First-principles data

At the GGA-PBEsol level, cotunnite hafnia (Pnma) (uniaxial strain ∥ [010]: -3%, transverse dimensions constant) shows a lowest q = 0 optical phonon frequency ν$_{opt}$ (minus sign if imaginary) of 94.41 cm-1, an average high-frequency dielectric constant of 5.780 and a directionally averaged long-wavelength refractive index of 2.404. Experiment gives unstrained HfO2 (phase not stated) an electronic permittivity of 4 (refractive index squared) and a refractive index of 1.95 (infrared).
At the r²SCAN level, W4Mo (Fmmm) shows a lowest q = 0 optical phonon frequency ν$_{opt}$ (minus sign if imaginary) of 80.06 cm-1.
According to r²SCAN, In$_{2}$Ga$_{2}$N$_{3}$As (Pmm2) (lattice parameters set to In$_{2}$Al$_{2}$N$_{3}$As values) has a lowest q = 0 optical phonon frequency ν$_{opt}$ (minus sign if imaginary) of 59.57 cm-1.
At the PET-OMat-S (machine-learned potential) level, Ti$_{4}$NiAu (P4/mmm) shows a lowest q = 0 optical phonon frequency ν$_{opt}$ (minus sign if imaginary) of 80.62 cm-1.
According to r²SCAN, CsHO (Cmc2$_{1}$) (biaxially strained by +3% in the (001) plane) has a lowest q = 0 optical phonon frequency ν$_{opt}$ (minus sign if imaginary) of 46.61 cm-1, an average high-frequency dielectric constant of 2.719 and a directionally averaged long-wavelength refractive index of 1.649.
At the r²SCAN level, InGaAl4P2Sb4 (Cm) shows a lowest q = 0 optical phonon frequency ν$_{opt}$ (minus sign if imaginary) of 55.31 cm-1.
According to rVV10, As2SSe2 (R-3m) (-1.5% biaxial strain in the (0001) plane) has a lowest q = 0 optical phonon frequency ν$_{opt}$ (minus sign if imaginary) of 55.55 cm-1.
According to GGA-PBEsol, B3N2P (I-4m2) (+3% uniaxial strain along [100]) has a lowest q = 0 optical phonon frequency ν$_{opt}$ (minus sign if imaginary) of 343.0 cm-1, a directionally averaged lattice thermal conductivity κ$_{L}$ at 300 K of 145.4 W/m·K, a lattice thermal conductivity κ$_{⊥}$ (normal to c) at 300 K of 166.9 W/m·K and a directionally averaged lattice thermal conductivity at 300 K without isotope scattering of 158.3 W/m·K.
According to SevenNet-0 (machine-learned potential), CdSnS$_{2}$ (P4/mmm) has a lowest q = 0 optical phonon frequency ν$_{opt}$ (minus sign if imaginary) of -62.22 cm-1.
At the GGA-PBEsol level, PbGe (C2/m) (at p = 2 GPa) shows a lowest q = 0 optical phonon frequency ν$_{opt}$ (minus sign if imaginary) of 20.04 cm-1.
At the GGA-PBEsol level, ScAlN2 (P4/mmm) (-2.4% biaxial strain in the (001) plane) shows a lowest q = 0 optical phonon frequency ν$_{opt}$ (minus sign if imaginary) of -99.83 cm-1.
At the HSE level, Sc$_{3}$CoAu$_{2}$ (P4/mmm) (lattice parameters set to Sc$_{3}$CoPd$_{2}$ values) shows a lowest q = 0 optical phonon frequency ν$_{opt}$ (minus sign if imaginary) of 57.62 cm-1.
At the GGA-PBEsol level, Ti$_{3}$Ga$_{2}$ (R$\bar{3}$m) shows a lowest q = 0 optical phonon frequency ν$_{opt}$ (minus sign if imaginary) of 126.8 cm-1.
At the r2SCAN+D4 level, ordered BaSe$_{0.25}$Te$_{0.75}$ (Pmmm) (-2.4% biaxial (001) strain at constant perpendicular cell length) shows a lowest q = 0 optical phonon frequency ν$_{opt}$ (minus sign if imaginary) of 39.98 cm-1, an average high-frequency dielectric constant of 5.396 and a directionally averaged long-wavelength refractive index of 2.323.
At the GGA-PBEsol level, Co6ZnGaSi4 (P6/mmm) shows a lowest q = 0 optical phonon frequency ν$_{opt}$ (minus sign if imaginary) of 65.72 cm-1.
At the GGA-PBEsol level, ordered BaS$_{0.25}$Se$_{0.75}$ (P4/mmm) shows a lowest q = 0 optical phonon frequency ν$_{opt}$ (minus sign if imaginary) of 38.65 cm-1, an average high-frequency dielectric constant of 5.371 and a directionally averaged long-wavelength refractive index of 2.317.